Simulation summary

Within DFT-r2SCAN, W in Im-3m (in hydrostatic tension) is found to have a length of the most stretched W–W bond at 0% mean linear strain of 2.743 Å, a length of the most stretched W–W bond at 0.8% mean linear strain of 2.765 Å, a length of the most stretched W–W bond at 2% mean linear strain of 2.797 Å, a length of the most stretched W–W bond at 4% mean linear strain of 2.852 Å, a length of the most stretched W–W bond at 6% mean linear strain of 2.907 Å and a length of the most stretched W–W bond at 8% mean linear strain of 2.962 Å.